Computed values

Calculations on a C atom (bonded to 2 H, C and S) of intact adsorbed EtSH on pristine W(110) (0.88 nm⁻² coverage) with RPBE ΔSCF on r2SCAN+rVV10 geometries (remark: its lab check passed, but had no case like this; at best metastable, as a reacted form is lower) yield a C 1s core-level binding energy (CLBE, Fermi-level reference, aligned to one measured peak) of 285.07 eV. With RPBE//rev-vdW-DF2, we obtain for a layer of atomic iodine adsorbed on silicon-terminated TiSi(210) (cell axes ordered b < c < a) (0.97 nm² surface supercell) (remark: not checked against measurements) a mean formation energy per adsorbate at 1.0 per nm², against I2(g) of -1.09 eV, a mean formation energy per adsorbate at 3.1 per nm², against I2(g) of -1.11 eV, a mean formation energy per adsorbate at 4.1 per nm², against I2(g) of -1.11 eV, a mean formation energy per adsorbate at 5.1 per nm², against I2(g) of -1.01 eV, a mean formation energy per adsorbate at 6.2 per nm², against I2(g) of -0.92 eV and a mean formation energy per adsorbate at 7.2 per nm², against I2(g) of -0.85 eV. Calculations on the aqueous complexation reaction [In(NH3)(H2O)5]3+ + NH3 = [In(NH3)2(H2O)4]3+ + H2O with PBE0-D3(BJ)/SMD//B3LYP-D4 with no outer waters (remark: the same calculation in ωB97M-V/SMD missed its lab check; the method's mean absolute error on like measurements is 8.8 log units) yield a log10 of the complex formation constant at 25 °C of 7.1. With r2SCAN+rVV10, we obtain for ZrCl4 over fluorinated c-Y2O3(111) (bixbyite, 3.1 F_br per nm²) (molecularly adsorbed at 0.52 per nm²) (remark: not checked against measurements; partly dissociated, with a bond stretched by over 18%; at best metastable, as a reacted form is lower in r2SCAN+rVV10) an adsorption energy E_ads (negative = exothermic) of -3.25 eV. With HSE, we obtain for vacancy-compensated Sr-doped Hf0.75Zr0.25O2 (monoclinic, P21/c) with 6.25% Sr on cation sites and 3.12% vacancies on O sites (stress-free, Hf23Zr7Sr2O62 SQS supercell, one configuration) (remark: not checked against measurements) a minimum pseudocubic lattice parameter of 5.143 Å, an intermediate pseudo-cubic cell parameter of 5.221 Å and a longest pseudocubic lattice constant of 5.323 Å. Calculations on a C atom (in C2H6Si; bonded to 3 H and Si; one of 2 alike) of the adsorbed product of the step O-H* + O-SiMe2(NMe2)* → (O)2SiMe2* + HNMe2 (earlier: SiMe2(NMe2)2 binds at O-H and loses NMe2 as HNMe2) on α-Al2O3 (0001) (hydroxylated, bridging OH: 15.3 nm⁻²) (0.73 nm⁻² coverage) with r2SCAN+rVV10 (remark: the product may have lower forms) yield a length of the C–H bond of 1.09 Å, a length of the C–Si bond of 1.88 Å and a z − z(top heavy atom of the adsorbate-free surface) of 2.5 Å. With DFT-LDA, we obtain for monoclinic (P21/c) HfO2 with Al on 6.25% of the cation sites, Sc on 6.25% of the cation sites and compensating vacancies on 3.12% of the O sites (stress-free, one quasi-random Hf28Al2Sc2O62 cell) (remark: not checked against measurements) an energy relative to the polar orthorhombic Pca2_1 phase of -42.9 meV per formula unit. With r²SCAN, we obtain for Ru at the Σ11 (113)[1-10] symmetric tilt grain boundary in fcc Ir (substituting for Ir 2.3 Å from the boundary plane, one solute atom per 0.86 nm²) (remark: this method missed its lab check) an impurity segregation energy with respect to the substitutional position in bulk Ir (negative = attractive) of -0.01 eV. Calculations on an N atom (bonded to 2 C, and to Ge of the surface) of intact adsorbed pyridine on bare Ge(100), with buckled dimers (p(2×2)) (coverage 0.78 per nm²) with HSE06 ΔSCF on r2SCAN+rVV10 geometries (remark: not checked against measurements; less sure, as electrons probably drifted into a level that the hole pulls down) yield a core-level N 1s binding-energy shift (relative to N bonded to 2 C in gaseous pyridine) of 0.53 eV. With r2SCAN on HSE06 geometries, we obtain for C on O's site next to interstitial Cu in α-quartz SiO2 [P3221] (charge 0, spin 1/2, about C1 symmetry, nucleus: Cu with 1 C at 1.82 Å and 1 O at 1.94 Å, part of the defect, 1.82 Å from the atom with the most spin) (remark: transition-metal guests' couplings missed their lab check; the orbital term is left out, and may be large) a ⁶³Cu anisotropic hyperfine constant b (A∥ = a + 2b) of -61.0 MHz. Calculations on Cu3Au-type Zr3In (at the r2SCAN equilibrium geometry) with r²SCAN yield an average Fermi velocity of 4.26 ×10⁵ m/s. Calculations on the second intermediate in the aqueous cleavage of the Si-O bond of SiF3-OSiF3 (a cluster model of SiO2) by HF with H3O⁺ (3 further explicit waters, etchant at 1 mol/L, its parts already together, associative path; at this point: adduct) with ωB97M-V/SMD//B3LYP-D4 yield a Si-O Wiberg bond order (bond to the leaving group) of 0.54, an IAO net charge q(Si) of the central atom of 2.00 e and a q_IAO(leaving O) of -1.03 e. Calculations on gaseous MoCpMe(CO)3⁺ (doublet, cation of: tricarbonyl(cyclopentadienyl)(methyl)molybdenum) with ωB97X-D3(BJ) yield a sum of Hirshfeld atomic spin populations over the Cp ligand of 0.04, a Hirshfeld spin population on the methyl ligand of 0.03, a lowest integrated Hirshfeld spin density on a single carbonyl ligand of 0.08 and a maximum net Hirshfeld spin population (α − β) on one metal-bound CO of 0.09. With HSE06 on r2SCAN geometries, we obtain for cobalt hopping between interstitial positions in niobium diboride [P6/mmm] (remark: not checked against measurements; a hybrid on so coarse a k-mesh is unreliable in a metal) an in-plane migration barrier, (001) plane of 2.28 eV. Calculations on an additional Cl atom in a-Ta36Si14N50 (in one cell, at the most stable site, with nearby atoms Ta 2.49, Si 2.63, N 2.67, N 2.73, N 2.74, N 2.78, Ta 2.79, N 2.83, N 2.84, Ta 2.84 Å away, without zero-point energy) with RPBE on rescaled r2SCAN geometries (remark: not checked against measurements; the glass itself settled at a site, which makes this unsure; a learned potential made the glass) yield an energy change per atom on dissolving from Cl2 gas into the most stable site of 0.35 eV. Calculations on the band of the symmetric C-H stretch of CH3 bonded to C (3 modes per cell) at the reacting site after the step N-H* + Hf(NEtMe)4 → N-Hf(NEtMe)3* + HNEtMe on AlN(10-10), with one NH2 on each top Al and one H on each top N (0.9 nm² cell) with GGA-PBEsol (remark: the product may have lower forms) yield a mean bond length ⟨r⟩ of the stretching bonds of 1.104 Å.